DFT results

Crystal, Space group, Case, Theory, Remark, Isotropic HFCC of niobium-93 [MHz], Axial part (A∥ − A_iso)/2 of the niobium-93 hyperfine tensor [MHz]
monoclinic ZrO2, P21/c, "Ge on Zr's site next to Nb on Zr's site, charge 0, spin 1/2, about C1 symmetry, nucleus: Nb with 7 O at 1.94 to 2.30 Å, part of the defect, 3.88 Å from the atom with the most spin", PBEsol on HSE06 geometries, transition-metal guests' couplings missed their lab check; this charge is never the stable one, -8.46, 2.88
monoclinic HfO2, P21/c, "La on Hf's site next to Nb on Hf's site, charge +2, spin 1, about C1 symmetry, nucleus: Nb with 7 O at 1.87 to 2.27 Å, part of the defect, 7.77 Å from the atom with the most spin", DD-PBE0 on HSE06 geometries, transition-metal guests' couplings missed their lab check, -0.08, 0.10